Calculated properties

We ran r2SCAN on triclinic Al11Mn4 and found that its net magnetic moment is 0.14 μB/atom. When CaPtGa (P213) is calculated with r2SCAN, the net magnetic moment is 0.00 μB/atom. We ran r2SCAN on SZr2 (P6_3/mmc) and found that its net magnetic moment is 0.00 μB/atom. We ran r2SCAN on Li2Pt2Th (R-3m) and found that its net magnetic moment is 0.00 μB/atom. We ran r2SCAN on Sb2ScZr3 (I4mm) and found that its net magnetic moment is 0.00 μB/atom. When Co2FeY2 (Immm) is calculated with r2SCAN, the net magnetic moment is 0.00 μB/atom. When wolframite-type ScTaO4 (P2/c) is calculated with r2SCAN, the net magnetic moment is 0.00 μB/atom. When Te3Y2 (R-3m) is calculated with r²SCAN+D4, the net magnetic moment is 0.00 μB/atom. We ran r²SCAN+rVV10 on Cd4Te3Se (Pmm2) and found that its net magnetic moment is 0.00 μB/atom. We ran r²SCAN+rVV10 on HfTaAlC (P-6m2) and found that its net magnetic moment is 0.00 μB/atom. We ran r2SCAN on Al2Ta (I4_1/amd) and found that its net magnetic moment is 0.00 μB/atom. When CaLa5Te8 (I-4) is calculated with r2SCAN, the net magnetic moment is 0.00 μB/atom.